Compound	Space group	Case	Functional	Remark	Result
Ba3Ir(CN)3	P6_3/m, hexagonal	carbon monovacancy (VC)	HSE	-	(2+/1+) charge transition level above the VBM 0.03 eV; (2+/1+) charge transition level below the CBM 1.11 eV; (1+/0) charge transition level above the VBM 0.18 eV; (1+/0) charge transition level below the CBM 0.95 eV; (0/1-) charge transition level above the VBM 0.61 eV; (0/1-) charge transition level below the CBM 0.53 eV
orthorhombic Sc2W3O12	-	tungsten antisite on the scandium site (WSc)	r2SCAN with HSE06 band edges	further charges may be stable	number of unpaired electrons in the +3 charge state 0.00; number of unpaired electrons in the +2 charge state 1; number of unpaired electrons in the +1 charge state 2; number of unpaired electrons in the 0 charge state 3